Calculations on the point defect Pb_In in In₂GeSiO₇ (Cm) (substituted fraction x = 1/6) with DFT (r2SCAN) yield a lattice constant a of 6.751 Å, a lattice constant b of 8.776 Å, a lattice constant c of 4.820 Å, a mean distance from the doped site to its 6 nearest neighbours of 2.377 Å and a change in volume per atom of 1.835 %.
Calculations on the point defect Na_Mg in Mg₂CuAlSe₄ (I4̄2m) (substituted fraction x = 1/8) with DFT (r2SCAN) yield a lattice constant a of 5.762 Å, a lattice constant c of 11.63 Å, a mean distance from the doped site to its 4 nearest neighbours of 2.717 Å and a change in volume per atom of 1.255 %.
Calculations on TiNb₃Co₇Cu (Cm) with DFT (r2SCAN) yield a lattice constant a of 8.202 Å, a lattice constant b of 4.736 Å and a lattice constant c of 8.144 Å.
Experimentally, InN (F-43m) has a = 4.98 Å (3C, 298 K). Calculations on cubic InN with DFT (PBEsol) yield a lattice constant a of 4.987 Å.
Calculations on MnAgZn (P4/nmm) with DFT (r2SCAN) yield a lattice constant a of 2.807 Å, a lattice constant c of 10.44 Å, a density of 9.214 g/cm³, a mean distance to the nearest neighbour of 2.543 Å and a shortest distance between two atoms of 2.283 Å.
With DFT (r2SCAN), we obtain for the point defect Cu_Pt (10-fold site) in ZrPt₇Ge₂ (Fmmm) (substituted fraction x = 1/21) a lattice constant a of 5.669 Å, a lattice constant b of 5.675 Å, a lattice constant c of 20.39 Å, a mean distance from the doped site to its 10 nearest neighbours of 2.749 Å and a change in volume per atom of -0.331 %.
With DFT (r2SCAN), we obtain for the point defect Li_Mg (site 4 of 4) in Ba₃SrMg₈ (R3m) (substituted fraction x = 1/32) a lattice constant a of 6.575 Å, a lattice constant c of 32.20 Å, a mean distance from the doped site to its 6 nearest neighbours of 3.324 Å and a change in volume per atom of 0.059 %.
With DFT (r2SCAN), we obtain for the point defect Pb_Ba (8-fold site) in Ba₂Sc₂O₅ (P4/mmm) (substituted fraction x = 1/8) a lattice constant a of 4.145 Å, a lattice constant c of 8.264 Å, a mean distance from the doped site to its 8 nearest neighbours of 2.812 Å and a change in volume per atom of 0.109 %.
Experimentally, NbS (P63/mmc) has a = 3.32, c = 6.46 Å (NiAs type, 298 K). With DFT (r2SCAN), we obtain for NiAs-type NbS (P63/mmc) a lattice constant a of 3.297 Å, a lattice constant c of 6.632 Å, a density of 6.649 g/cm³, a mean distance to the nearest neighbour of 2.524 Å and a shortest distance between two atoms of 2.524 Å.
Calculations on Sc₂PbZrO₆ (R3) with hybrid DFT (HSE06) yield a lattice constant a of 5.560 Å and a lattice constant c of 14.63 Å.
Calculations on the point defect Si_Ge in Ca₂Cu₃Ge (P6₃/mmc) (substituted fraction x = 1/6) with DFT (r2SCAN) yield a lattice constant a of 5.333 Å, a lattice constant c of 8.439 Å, a mean distance from the doped site to its 6 nearest neighbours of 2.561 Å and a change in volume per atom of -0.388 %.
Calculations on C substituting for N (next to 3 Nb, 1 Ta and 2 Zr) in Zr4TaNb3N8 (Amm2) (1 in 16) with DFT (r2SCAN) yield a lattice constant a of 5.516 Å, a lattice constant b of 6.161 Å, a lattice constant c of 10.70 Å, a mean distance from the doped site to its 6 nearest neighbours of 2.239 Å and a change in volume per atom of 0.380 %.